Q: What does GGA-PBE give for SnGeSi2O8 (space group P1, triclinic) (+2.4% equibiaxial strain in (001)) (remark: doubtful)?
A: The hole effective mass (harmonic mean over directions) is 3.148 m_0.

Q: What does GGA-PBE give for cubic barium zirconate (space group Pm-3m, cubic) (uniaxially strained by -2.4% along [110]) (remark: doubtful)?
A: The hole effective mass (harmonic mean over directions) is 1.208 m_0.

Q: What does PBEsol+D3 give for GeSi3O8 (space group C2, monoclinic)?
A: The hole effective mass (harmonic mean over directions) is 2.333 m_0.

Q: What does r²SCAN+rVV10 give for InB2N3 (space group C2/m, monoclinic) (remark: doubtful: the cells may differ in a second way, such as a distortion that only some of them made, so their differences needn't come from the stated change)?
A: The hole effective mass (harmonic mean over directions) is 0.524 m_0.

Q: What does GGA-PBE give for ScGa2AlSe6 (space group R3)?
A: The hole effective mass (harmonic mean over directions) is 0.824 m_0.

Q: What does mBJ give for HgZnS2 (space group P3m1)?
A: The hole effective mass (harmonic mean over directions) is 0.541 m_0.

Task: estimate the GGA-PBEsol result for yttrium niobate (space group P-4m2, tetragonal) (remark: doubtful).
Answer: hole effective mass (harmonic mean over directions) 1.372 m_0

Q: What does vdW-DF-cx give for Bi2FeAlO6 (space group R3, rhombohedral) (+2% equibiaxial strain in (0001)) (remark: not the ground state; doubtful)?
A: The hole effective mass (harmonic mean over directions) is 4.133 m_0.

Task: estimate the DFT-LDA result for MgHg2Zn2S5 (space group Imm2, orthorhombic).
Answer: hole effective mass (harmonic mean over directions) 0.275 m_0

Task: estimate the GGA-PBEsol result for Ge3Sn3N8 (space group P-6, hexagonal) (remark: doubtful).
Answer: hole effective mass (harmonic mean over directions) 2.281 m_0

Q: What does GGA-PBE give for CdZnMo2O8 (space group P2, monoclinic) (remark: doubtful)?
A: The hole effective mass (harmonic mean over directions) is 1.104 m_0.

Q: What does GGA-PBE give for SrZrO3 (space group Pnma) (remark: doubtful)?
A: The hole effective mass (harmonic mean over directions) is 3.229 m_0.

Task: estimate the GGA-PBEsol result for ferroelectric orthorhombic zirconia.
Answer: hole effective mass (harmonic mean over directions) 1.921 m_0

Task: estimate the WC result for HfZr3O8 (space group Amm2, orthorhombic) (at 5 GPa) (remark: doubtful).
Answer: hole effective mass (harmonic mean over directions) 1.624 m_0

Q: What does GGA-PBE give for HfZrTi2O8 (space group Pm, monoclinic) ([100], [010] shear strain component = +3%) (remark: doubtful)?
A: The hole effective mass (harmonic mean over directions) is 5.804 m_0.

Q: What does GGA-PBEsol give for α-GaAsO4 (space group P3121) (remark: doubtful)?
A: The hole effective mass (harmonic mean over directions) is 5.856 m_0.

Task: estimate the r2SCAN meta-GGA result for a 2D sheet of W3S5Se (uniaxially strained by +1.5% along a shortest lattice vector) (remark: doubtful).
Answer: hole effective mass (harmonic mean over directions) 2.130 m_0

Q: What does GLLB-SC give for Li2TaNbO6 (space group R3, rhombohedral) (uniaxially strained by -3% along [0001]) (remark: doubtful)?
A: The hole effective mass (harmonic mean over directions) is 3.452 m_0.

Task: estimate the PBE+rVV10L result for Pb2SnTiO6 (space group P4mm).
Answer: hole effective mass (harmonic mean over directions) 0.632 m_0

Q: What does GLLB-SC give for ilmenite CdSnO3 (space group R-3) (remark: doubtful)?
A: The hole effective mass (harmonic mean over directions) is 3.467 m_0.

Task: estimate the r2SCAN meta-GGA result for Ga3Al2P2Sb3 (space group Imm2).
Answer: hole effective mass (harmonic mean over directions) 0.188 m_0

Q: What does vdW-DF give for ScCu3Se3 (space group R-3, rhombohedral) (at 10 GPa)?
A: The hole effective mass (harmonic mean over directions) is 0.307 m_0.

Q: What does DFT-LDA give for Ti3SiC4 (space group P-43m, cubic)?
A: The hole effective mass (harmonic mean over directions) is 1.196 m_0.

Q: What does GGA-PBE give for KCO2 (space group Pbam, orthorhombic) ([010], [001] shear strain component = +3%) (remark: doubtful)?
A: The hole effective mass (harmonic mean over directions) is 2.990 m_0.

Q: What does DFT-LDA give for Mo4SSe7 (space group Cm, monoclinic) (uniaxial strain ∥ [010]: +1.6%, transverse dimensions constant)?
A: The hole effective mass (harmonic mean over directions) is 0.812 m_0.

Q: What does GGA-PBEsol give for HfSiC2 (space group R3m) (remark: doubtful)?
A: The hole effective mass (harmonic mean over directions) is 1.207 m_0.

Q: What does GGA-PBE give for LaGeAlTiO6 (space group F-43m, cubic) (remark: doubtful)?
A: The hole effective mass (harmonic mean over directions) is 1.227 m_0.

Q: What does GGA-PBEsol give for Si3Ge3N8 (space group Cc, monoclinic) ([001], [010] shear strain component = +1.8%) (remark: doubtful)?
A: The hole effective mass (harmonic mean over directions) is 1.484 m_0.

Q: What does r2SCAN meta-GGA give for strontium peroxide (space group I4/mmm, tetragonal)?
A: The hole effective mass (harmonic mean over directions) is 2.348 m_0.

Q: What does GGA-PBEsol give for Ba2ZrTiO6 (space group Amm2, orthorhombic) (+3% equibiaxial strain in (001)) (remark: doubtful)?
A: The hole effective mass (harmonic mean over directions) is 1.300 m_0 and the strain energy E_s is 22.52 meV/atom.

Task: estimate the GGA-PBEsol result for In2PBr (space group P-6m2).
Answer: hole effective mass (harmonic mean over directions) 0.896 m_0

Q: What does TPSS give for a sheet of W2SSe3 (+1.6% uniaxial strain in its plane, at right angles to a shortest lattice vector)?
A: The hole effective mass (harmonic mean over directions) is 0.443 m_0 and the uniaxial stress (tension positive) is 1.921 N/m.